First-principles data

C12H10Cl2HgN2O4 in P-1 / r²SCAN+rVV10 / electrons per atom (filled shells, C 2p) 2.5 / band centre from the valence band top (filled shells, C 2p) -5.52 eV / electrons per atom (filled shells, O 2p) 4.5 / band centre from the valence band top (filled shells, O 2p) -4.87 eV / electrons per atom (filled shells, Cl 3p) 5.6 / band centre from the valence band top (filled shells, Cl 3p) -1.41 eV
BaRhZn4 in Pmma / r2SCAN meta-GGA / electrons per atom (filled shells, Ba 5p) 6.0 / band centre from the Fermi level (filled shells, Ba 5p) -13.82 eV / electrons per atom (filled shells, Rh 4d) 9.0 / band centre from the Fermi level (filled shells, Rh 4d) -2.40 eV / electrons per atom (filled shells, Zn 3d) 10 / band centre from the Fermi level (filled shells, Zn 3d) -7.35 eV
Pt2CuIn in P4/mmm / r2SCAN meta-GGA / electrons per atom (filled shells, Pt 5d) 9.1 / band centre from the Fermi level (filled shells, Pt 5d) -3.24 eV / electrons per atom (filled shells, Cu 3d) 9.7 / band centre from the Fermi level (filled shells, Cu 3d) -2.55 eV / electrons per atom (filled shells, In 5s) 1.2 / band centre from the Fermi level (filled shells, In 5s) -6.63 eV
Ag4Mn3Te8 in R-3m / r²SCAN+rVV10 / electrons per atom (filled shells, Te 5p) 4.6 / band centre from the Fermi level (filled shells, Te 5p) -2.92 eV
ScCoRh2C in P4/mmm / r2SCAN meta-GGA / electrons per atom (filled shells, Sc 3d) 1.7 / band centre from the Fermi level (filled shells, Sc 3d) -3.06 eV / electrons per atom (filled shells, Co 3d) 7.8 / band centre from the Fermi level (filled shells, Co 3d) -2.09 eV / electrons per atom (filled shells, Rh 4d) 8.1 / band centre from the Fermi level (filled shells, Rh 4d) -3.35 eV
Ca3Ni3Si2 in Pnma / r2SCAN meta-GGA / electrons per atom (filled shells, Ni 3d) 9.0 / band centre from the Fermi level (filled shells, Ni 3d) -2.06 eV / electrons per atom (filled shells, Si 3p) 3.6 / band centre from the Fermi level (filled shells, Si 3p) -3.11 eV
CeNiP in P63/mmc / r2SCAN meta-GGA / electrons per atom (filled shells, Ce 5d) 2.4 / band centre from the Fermi level (filled shells, Ce 5d) -2.93 eV / electrons per atom (filled shells, Ce 4f) 1.1 / band centre from the Fermi level (filled shells, Ce 4f) -0.66 eV / electrons per atom (filled shells, Ni 3d) 8.8 / band centre from the Fermi level (filled shells, Ni 3d) -2.20 eV
KAgMnI4 in I-4 / r²SCAN+U+rVV10 / electrons per atom (filled shells, K 3p) 6.0 / band centre from the valence band top (filled shells, K 3p) -13.19 eV / electrons per atom (filled shells, Ag 4d) 9.9 / band centre from the valence band top (filled shells, Ag 4d) -2.55 eV / electrons per atom (filled shells, Mn 3d) 5.3 / band centre from the valence band top (filled shells, Mn 3d) -4.07 eV
YRhPdZn in F-43m / r2SCAN meta-GGA / electrons per atom (filled shells, Y 4d) 2.2 / band centre from the Fermi level (filled shells, Y 4d) -3.10 eV / electrons per atom (filled shells, Rh 4d) 8.6 / band centre from the Fermi level (filled shells, Rh 4d) -2.40 eV / electrons per atom (filled shells, Pd 4d) 9.3 / band centre from the Fermi level (filled shells, Pd 4d) -3.67 eV
CaSc5Se6 in C2/m / r2SCAN meta-GGA / electrons per atom (filled shells, Sc 3d) 2.0 / band centre from the Fermi level (filled shells, Sc 3d) -3.20 eV / electrons per atom (filled shells, Se 4p) 4.9 / band centre from the Fermi level (filled shells, Se 4p) -5.14 eV
Sc4GeAs2S in P2/m / r2SCAN meta-GGA / electrons per atom (filled shells, As 4s) 1.6 / band centre from the Fermi level (filled shells, As 4s) -10.92 eV / electrons per atom (filled shells, As 4p) 4.1 / band centre from the Fermi level (filled shells, As 4p) -2.77 eV / electrons per atom (filled shells, S 3p) 4.8 / band centre from the Fermi level (filled shells, S 3p) -4.62 eV
SrLa5Sn3 in P63/mcm / r2SCAN meta-GGA / electrons per atom (filled shells, La 5d) 2.3 / band centre from the Fermi level (filled shells, La 5d) -1.55 eV / electrons per atom (filled shells, La 4f) 0.1 / band centre from the Fermi level (filled shells, La 4f) -1.13 eV / electrons per atom (filled shells, Sn 5s) 1.4 / band centre from the Fermi level (filled shells, Sn 5s) -7.16 eV